Computed values

Q: What does PBEsol+DMFT give for L12 VPd₃?
A: The largest local d moment surviving at long times in the paramagnet is 1.693 Bohr magnetons, the maximum equal-time d-shell moment is 2.425 Bohr magnetons and the quasiparticle mass enhancement 1/Z is 2.528.

Q: What does HSE06+D3(BJ) give for a sheet of HfTaTi2Se8 in Cm (1 layer)?
A: The D(E) averaged from about 0.2 eV below to about 0.2 eV above E_F is 0.283 states/eV per atom.

Q: What does MS-PBEl give for Cd incorporated on the Ga sublattice (site 5 of 7) in ordered Ga₀.₈₇₅Al₀.₁₂₅Sb in No. 8 (substituted fraction x = 1/21) (remark: doubtful: it includes the strain energy of another functional's geometry)?
A: The energy of substitution is 0.52 eV.

Q: What does r2SCAN+rVV10 give for Cd incorporated on the Au sublattice (next to 3 Au) in La₂Au₃Cu in No. 25 (substituted fraction x = 1/12)?
A: The D(E) averaged from about 0.4 eV below to about 0.4 eV above E_F is 0.668 states/eV per atom.

Task: estimate the HSE06+D3(BJ) result for neutral H at an interstitial site in Hf₃PtSe₈ in No. 12 (36 atoms/cell).
Answer: calculated largest spacing between adjacent energy levels near the Fermi level 0.361 eV and calculated E_gap (HOMO-LUMO) 0.000 eV

Q: What does r²SCAN give for YSc₂Sb₃(100) in No. 139 (slab thickness = 4.2 Å)?
A: The surface formation energy is 0.90 J/m².

Task: estimate the MACE-MPA-0+D3(BJ) (machine-learned potential) result for KTaO₃(010) in No. 15 (slab thickness = 10.6 Å).
Answer: surface formation energy 0.75 J/m²

Task: estimate the v2-sregTM result for a (10-10) film of HfZr2C3 (about 11 Å thick ({211} on the underlying cubic axes)).
Answer: vacuum work function 3.63 eV

Q: What does BLYP give for the (100) surface of Pb5SSe3Te in I4mm (8.7 Å film)?
A: The IP is 4.33 eV.

Task: estimate the r²SCAN result for RbCaF₃(100) in No. 127 (slab thickness = 12.5 Å).
Answer: IP 7.67 eV

Task: estimate the BLYP result for the (110) surface of Cs2MnBr6 in Fm-3m (11.2 Å film).
Answer: maximum site-projected spin moment 3.066 Bohr magnetons

Task: estimate the r²SCAN result for RbHg in P-1.
Answer: D(E) averaged from about 0.4 eV below to about 0.4 eV above E_F 0.555 states/eV per atom